First-principles data

formula	symmetry	case	functional	remark	result
GaN, layered hexagonal, buckling suppressed by constraint, Gd dopant on 8.33% of cation sites	-	epitaxially strained to the (0001) plane of the wurtzite phase at -2% biaxial strain, single Ga$_{44}$Gd$_{4}$N$_{48}$ SQS	r2SCAN+rVV10	not checked against measurements	energy relative to the wurtzite film 593.9 meV per formula unit
interstitial H in amorphous InGaZnO4 of low density (5.53 g/cm³)	-	168-atom sample no. 6, Fermi level at the conduction band minimum, against ½H2	HSE06 (relaxed in HSE06)	a learned potential made the glass; not checked against measurements; includes a lasting rearrangement of the glass	formation energy at the most stable site (charge -1, as a hydroxyl beside two trapped electrons) -0.27 eV
HfCp(NMe2)3 adsorbed on bare α-quartz SiO2(0001), closed by siloxane bridges	-	0.70 intact molecules per nm²	ωB97M-V//r2SCAN+rVV10	not checked against measurements	adsorption energy (negative if bound) -0.75 eV
rhombohedral LiNbO$_{3}$ (LN)	#161	structure type LiNbO$_{3}$, tensile axis ∥ [2$\bar{1}$$\bar{1}$0], other σ$_{ij}$ = 0	r²SCAN	-	strain energy (at 8.7% tensile strain) 35.3 meV/atom; strain energy (at 10% tensile strain) 44.1 meV/atom; strain energy (at 12.5% tensile strain) 60.1 meV/atom